Calculated properties

Compound  Space group  System  Functional  Remark  Result
Zr$_{3}$RuCd$_{2}$  P4/mmm, no. 123  -  r²SCAN  -  crystallographic density D$_{x}$ 8.215 g/cm^3; average distance from each atom to its closest neighbor 2.934 Å; cell parameter a 3.258 Å; lattice parameter c 11.41 Å; mean radius of the first coordination shell around the zirconium site 3.089 Å
Hf$_{4}$PtPd  P4/mmm, no. 123  +1.2% strain applied along the [001] axis  r²SCAN  -  average DOS within approximately ±0.2 eV of the Fermi level 0.554 states/eV per atom; strain-induced change in total energy 0.762 meV per atom; uniaxial stress (tension positive) 1.036 GPa
Nb$_{5}$Ga  P2/m, no. 10  -  PBEsol  -  volume 17 Å³/atom
LN-type ZnSnO$_{3}$  -  +1.5% strain applied along the [1$\bar{1}$00] axis  r²SCAN  without LO-TO splitting  highest optical phonon frequency at Γ 695 cm^-1
MoVS$_{2}$Se$_{2}$  P3m1, no. 156  -  PBEsol+SOC  -  average DOS within approximately ±0.2 eV of the Fermi level 0.314 states/eV per atom; largest local spin magnetic moment μ$_{spin}$ 0.721 μ_B; maximum absolute m$_{orb}$ over all atomic sites 0.001 μ_B
ZnAlGaSe$_{3}$Te  P1, no. 1  -  r2SCAN+D4  doubtful: it includes the strain energy of another functional's geometry  ΔE$_{f}$ -0.8 eV atom⁻¹
ordered CdSe$_{0.25}$Te$_{0.75}$  Pm, no. 6  -1.5% equibiaxial strain in (001), other strain components zero  PET-OMAD-S (machine-learned potential)  without LO-TO splitting  highest optical phonon frequency at Γ 185 cm^-1
ZrGeO$_{4}$  Cmmm, no. 65  -  SG4  -  computed bandgap energy 1.4 eV
ordered HgS$_{0.25}$Se$_{0.5}$Te$_{0.25}$  P3m1, no. 156  -  PBEsol  -  frequency of the lowest Γ-point optical mode (negative values denote imaginary frequencies) 16.36 cm^-1; κ$_{l}$,avg (300 K) 0.515 W/(m·K); κ$_{L}$ (⊥ c, 300 K) 0.523 W/(m·K); average lattice thermal conductivity of the isotopically pure crystal at 300 K 0.515 W/(m·K)
Li$_{2}$IrGa  F$\bar{4}$3m, no. 216  -  rSCAN  -  computed bandgap energy 0.0 eV
GaNbO$_{4}$  C2/m, no. 12  (001)-plane biaxial strain: -0.75%  PBEsol  -  strain-induced change in total energy 1.515 meV per atom; mean biaxial stress (tension positive) -2.598 GPa
BaCaBiPO$_{6}$  R3, no. 146  -  r²SCAN  -  frequency of the lowest Γ-point optical mode (negative values denote imaginary frequencies) 117.8 cm^-1; mean electronic dielectric constant ε$_{∞}$ 4.752; polarization-averaged long-wavelength refractive index 2.180; linear birefringence (e-ray index minus o-ray index) -0.085
CdZn$_{5}$Te$_{6}$  R3m, no. 160  -  PBEsol  -  second-order elastic constant C$_{13}$ 28.58 GPa; second-order elastic constant C$_{33}$ 91.36 GPa; second-order elastic constant C$_{44}$ 18.36 GPa; Poisson's ratio ν$_{H}$ in the Hill approximation 0.305; v$_{L}$ (polycrystal) 3.652 km s⁻¹; isotropic aggregate V$_{S}$ 1.935 km s⁻¹
Co$_{3}$NiCu$_{2}$In$_{2}$  Fmmm, no. 69  -  PET-OMat-S (machine-learned potential)  -  volume 13 Å³/atom
Zr$_{3}$Pd$_{4}$As$_{4}$  I$\bar{4}$2m, no. 121  -  PET-OMAD-S (machine-learned potential)  -  volume 20 Å³/atom
BaCaZnAg  Amm2, no. 38  -  r²SCAN  -  crystallographic density D$_{x}$ 4.601 g/cm^3; average distance from each atom to its closest neighbor 2.987 Å; cell parameter a 4.672 Å; length of lattice vector b 4.495 Å; lattice parameter c 12.05 Å; avg. NN distance at the Zn site (9 neighbors) 3.230 Å
TaRu$_{2}$Sb  P4/mmm, no. 123  -  PBEsol  -  ΔE$_{f}$ -0.1 eV atom⁻¹
Ni$_{8}$Sn  I4/mmm, no. 139  (001)-plane biaxial strain: -3%  HSE06  doubtful  volume 12 Å³/atom
YScSeS  Pm, no. 6  -  MACE-MPA-0 (machine-learned potential)  -  Hill shear modulus 50.13 GPa; polycrystalline Young's modulus (Hill) 124.9 GPa; max. Γ phonon freq. (computed cell) 294.2 cm^-1; E$_{mix}$ (ref. YScSe$_{2}$ and YScS$_{2}$, both R3m) 5.344 meV per atom; Poisson's ratio ν$_{H}$ in the Hill approximation 0.245; v$_{L}$ (polycrystal) 5.581 km s⁻¹
Ba2Ir2Zn  Immm  -  PBEsol  without LO-TO splitting  highest optical phonon frequency at Γ 194 cm^-1
Mg$_{2}$TiCu  I4/mmm, no. 139  in the unit cell of Mg$_{2}$ZrCu  PBEsol  -  average DOS within approximately ±0.2 eV of the Fermi level 0.642 states/eV per atom
Sc$_{3}$Ru$_{2}$Rh  P$\bar{3}$m1, no. 164  -  LDA  -  ΔE$_{f}$ -0.7 eV atom⁻¹
Nb$_{6}$MoZn  I4/mmm, no. 139  -  SG4  -  volume 17 Å³/atom
ordered SrSe$_{0.25}$S$_{0.5}$Te$_{0.25}$  Pmmm, no. 47  -  PBEsol  -  bulk modulus K 45 GPa
TaNb3VN5  P3m1  -  PBEsol  -  frequency of the lowest Γ-point optical mode (negative values denote imaginary frequencies) 101.6 cm^-1
Ta3SnPb2Se6  P-62m  -  LDA  doubtful: it includes the strain energy of another functional's geometry  E$_{mix}$ (ref. TaSnSe$_{2}$ and TaPbSe$_{2}$, both P$\bar{6}$m2) 1.895 meV per atom
ZnCN$_{2}$  R$\bar{3}$m, no. 166  -  vdW-DF-cx  without LO-TO splitting  highest optical phonon frequency at Γ 2043 cm^-1
PtAuAg2  P-6m2  -  r2SCAN+SOC  -  average DOS within approximately ±0.2 eV of the Fermi level 0.331 states/eV per atom; ⟨v$_{F}$⟩ 9.380 10⁵ m/s
V$_{2}$Co$_{3}$  I4/mmm, no. 139  under 4 GPa pressure  r2SCAN+rVV10  -  magnetic moment 0.4 μB per atom
WMoRu$_{3}$Ir$_{3}$  Amm2, no. 38  -  LDA  -  volume 14 Å³/atom
RbAuH2I4  I222  -  HSE06  -  CBM effective mass 0.36 m₀
BeCdSe$_{2}$  P$\bar{4}$m2, no. 115  (001)-plane biaxial strain: +1%  r²SCAN  -  cell parameter a 3.955 Å; lattice parameter c 5.815 Å; crystallographic density D$_{x}$ 5.101 g/cm^3; average distance from each atom to its closest neighbor 2.382 Å; shortest Cd–neighbor distance in the first coordination shell 2.629 Å; d$_{max}$ from Cd to its first coordination shell 2.629 Å